First-principles data

compound	space group	theory	result
BaSr3Cu8(BO3)8	P222	r2SCAN	effective electron mass in the b direction 1.4 m₀; effective electron mass in the c direction 4.0 m₀
C$_6$H$_{12}$N$_2$O$_2$S	No. 2	r2SCAN+rVV10	electron effective mass at 16° from [11−1] 1.4 m₀; electron effective mass m$_e$* at 19° from c 1.7 m₀; electron eff. mass (19° off the (100) normal) 3.4 m₀
Cs$_7$Co$_4$Se$_8$	No. 15	r2SCAN+rVV10	effective electron mass in the a direction 43 m₀; effective electron mass in the b direction 46 m₀
Rb$_3$Ce$_2$TbS$_6$	No. 12	r2SCAN+rVV10	m$_e$* at 3° from the ab-plane normal 0.92 m₀; electron mass transverse to that direction 1.1 m₀
PSe	No. 12	r2SCAN+rVV10	effective electron mass in the b direction 0.23 m₀; m$_e$* at 6° from the ab-plane normal 0.25 m₀; m$_e$* (6° from [100]) 0.83 m₀
MnCrTi$_3$(PO$_4$)$_6$	No. 1	r2SCAN+U	electron effective mass m$_e$* at 12° from c 7.1 m₀; electron effective mass at 7° from [1−10] 18 m₀; electron effective mass at 10° from [111] 43 m₀
BaSrMnTe$_3$	No. 62	r2SCAN+rVV10	effective electron mass in the b direction 0.40 m₀; effective electron mass in the a direction 0.96 m₀; effective electron mass in the c direction 1.0 m₀
LaCmO$_2$Br$_2$	No. 99	r2SCAN+rVV10	electron effective mass in the ab plane 0.92 m₀; effective electron mass in the c direction 2.3 m₀
BaPtH₄	#71	r2SCAN	effective electron mass in the a direction 0.23 m₀; effective electron mass in the b direction 0.37 m₀; effective electron mass in the c direction 0.67 m₀
Mn$_3$Ti$_3$Sb$_2$O$_{16}$	No. 1	r2SCAN+U	electron effective mass at 10° from [1−10] 1.2 m₀; electron effective mass at 11° from [110] 2.4 m₀; effective electron mass in the c direction 47 m₀
Ca₂AuN	#166	r2SCAN	electron effective mass in the ab plane 0.14 m₀; effective electron mass in the c direction 0.57 m₀
KAuCl2	R-3m	r2SCAN+rVV10	electron effective mass in the ab plane 1.1 m₀; effective electron mass in the c direction 0.39 m₀
La$_2$NiCoO$_6$	No. 148	r2SCAN+U	electron effective mass in the ab plane 1.2 m₀; effective electron mass in the c direction 0.93 m₀
CeCuSbH	No. 156	r2SCAN	electron effective mass in the ab plane 4.0 m₀; effective electron mass in the c direction 3.0 m₀
Ba2H2BrCl	P4mm	r2SCAN	electron effective mass in the ab plane 0.47 m₀; effective electron mass in the c direction 0.84 m₀
Ca$_2$PbCl$_6$	No. 162	r2SCAN+rVV10	electron effective mass in the ab plane 2.0 m₀; effective electron mass in the c direction 1.1 m₀